Computed values

vacuum-separated ZrO₂ (001) slab containing 6 cation planes and constructed from the non-centrosymmetric orthorhombic structure (space group Pca2_1), polar axis c, with 2 × (O added as a peroxide) on each face per 27 Å² cell, faces named by its polarization as cut
functional: r2SCAN+rVV10
remark: not checked against measurements; the film left that phase as it relaxed, and what it became depends on the search
mean d(M–O_3c) at the P⁻ surface: 2.07 angstrom
avg. O Bader charge (bound to 3 cations, negative polar face): -1.30 e
mean d(M–O_4c) at the P⁻ surface: 2.24 angstrom
avg. O Bader charge (bound to 4 cations, negative polar face): -1.37 e
mean bond length of peroxide O bound to 1 cation (at the polarization's negative face): 2.02 Å
mean Bader charge of peroxide O bound to 1 cation (at the polarization's negative face): -0.51 e

a free-standing (110) film of 8 cation layers cut from polar orthorhombic (Pca21) Hf0.5Zr0.5O2, polar axis c, Hf and Zr in alternate planes, with 4 H2O taken up on each face per 37 Å² cell
functional: r2SCAN+rVV10
remark: not checked against measurements
mean d(M–O_3c) at the surface: 2.09 angstrom
mean Bader charge of 3-coordinate oxygen at the surface: -1.31 e
mean metal–ligand bond length of surface OH species attached to 1 metal centre: 2.12 angstrom
average net charge from Bader analysis of surface OH coordinated to 1 metal center: -0.69 e
average M–OH bond length for surface OH coordinated to 2 cations: 2.19 angstrom
average Bader charge on surface OH groups coordinated to 2 metal atoms: -0.70 e

slab model of the monoclinic HfO₂ (1̄01) surface (P21/c, free-standing, 8 cation layers), H₂O adsorbed on both faces, 5 per 35 Å² on each
functional: r2SCAN+rVV10
remark: not checked against measurements; some molecules are loosely bound and turn easily; sensitive to the arrangement of H
average M–O_3c bond length at the higher-vacuum-level surface: 2.10 angstrom
average partial charge (Bader) of O with cation coordination number 3 at the higher-vacuum-level termination: -1.30 e
mean bond length of OH with 1 nearest-neighbour cation at the face of higher vacuum energy: 2.13 angstrom
average OH Bader charge on the termination with the higher vacuum level (species bound to 1 cation): -0.70 e
mean length of the bonds from μ_2-OH to cations on the higher-vacuum-level face: 2.24 angstrom
atoms-in-molecules (AIM) charge averaged over OH species bonded to 2 cations on the face with the higher-lying vacuum level: -0.71 e